a shorted capacitor of polar (Pca21) Hf0.5Zr0.5O2 (111) between Ru(0001) electrodes (6 cation planes thick, ordered alloy, hcp Ru strained to fit the film, abrupt single-domain model, polarization counted from cubic fluorite, with Ta in place of all the outermost cations and 1/2 O added for each outermost cation at its top interface, polarized toward the top interface) was studied in TASK on r²SCAN+rVV10 geometries (remark: the same calculation in HSE06 missed its lab check; the film became distorted at an interface), where its conduction-band offset from the electrode Fermi level (P away from the interface) equals 2.07 eV, its electron Schottky barrier height with polarization pointing toward the interface equals 1.51 eV, its p-type SBH (polarization away from the interface) equals 3.23 eV and its p-type SBH (polarization into the interface) equals 3.80 eV.
a shorted capacitor of tetragonal (P4mm) BaTiO3 (001) between NiO2-ended LaNiO3(001) electrodes (17 cation planes thick, ending in BaO, cubic perovskite LaNiO3 strained to fit the film, abrupt single-domain model) was studied in LDA on r²SCAN+rVV10 geometries (remark: the same calculation in HSE06 missed its lab check; sensitive to spin; a band edge is near the Fermi level in r2SCAN+rVV10, so carriers may spill into the film), where its conduction-band offset from the electrode Fermi level (P away from the interface) equals 1.61 eV, its electron Schottky barrier height with polarization pointing toward the interface equals 1.11 eV, its p-type SBH (polarization away from the interface) equals 0.15 eV and its p-type SBH (polarization into the interface) equals 0.64 eV.